Simulation summary

amorphous InGaZnO4, In atom (bonded to 6 O at 2.10 to 2.43 Å) (the higher in coupling of 2 such), defect-free, quenched sample 6 | r²SCAN with semicore states (remark: such values missed their lab check, which had only other elements; a learned potential made the glass) | ¹¹⁵In nuclear quadrupole coupling constant (C_Q): 201 MHz